formula	system	functional	remark	result
F-43m AlP with [Se_P] = 1.5×10²¹ cm⁻³ (6.25% of P sites)	non-SOC calculation, ordered array of neutral impurities, host at its undoped r2SCAN lattice constants	HSE06 on r2SCAN geometries	this method missed its lab check	computed change in the band gap (undoped host with as many electrons in jellium) -0.074 eV; optical effective mass (undoped host with as many electrons in jellium) 0.433 m_e; unscreened plasma energy (undoped host with as many electrons in jellium) 2.20 eV
InP (F-43m) with Ca on 3.12% of the In sites (6.1×10²⁰ cm⁻³)	periodic array of neutral dopants, at the undoped r2SCAN+rVV10 lattice, no spin-orbit coupling	TASK on r2SCAN geometries	the same calculation in HSE06 missed its lab check	computed change in the band gap (undoped host with as many holes in jellium) 0.015 eV; rise of the absorption edge (undoped host with as many holes in jellium) 0.343 eV; optical effective mass (undoped host with as many holes in jellium) 0.500 m_e; unscreened plasma energy (undoped host with as many holes in jellium) 1.30 eV